Simulation summary

With PET-MAD-S 1.6 (machine-learned potential), we obtain for monoclinic ordered FrZn<sub>0.5</sub>Cd<sub>0.5</sub>Sb<sub>0.5</sub>As<sub>0.5</sub> (space group Cm, monoclinic) a shear sound speed (polycrystalline) of 1.499 km s⁻¹ and a Debye temperature (elastic) of 148.9 K.

Calculations on an Au atom occupying a Pd lattice site in orthorhombic Cs<sub>2</sub>PdTe<sub>2</sub> (space group Pbam, orthorhombic) (1 in 8) with HSE06 hybrid DFT yield a substitution energy of 1.34 eV.